DFT results

r2SCAN+rVV10 run on In₃₂OsAs₇P₂₄ (space group P2) (remark: the magnetic order is undecided) finished: largest local moment = 0.85 μ_B, magnetisation μ_0M = 0.01 T, lowest energy among non-FM spin configurations, referenced to FM = 0.0 meV per magnetic atom
an optimally tuned hybrid (PBE-based, with a spin-orbit correction) run on chalcostibite-type CuSbSe₂ finished: calculated band gap indirectness (E_dir − E_g) from the optimally tuned hybrid = 0.08 eV
DFT (r2SCAN) run on Y4Ti3O12 (space group R-3) finished: D_calc = 5.35 g cm⁻³, formation energy ΔE_cp relative to the most competing phases = 57 meV/atom, cohesive energy (E_coh) = 7.04 eV atom⁻¹
hybrid DFT (HSE06) run on MnW23N48 (space group C222) finished: calculated bandgap energy = 0.48 eV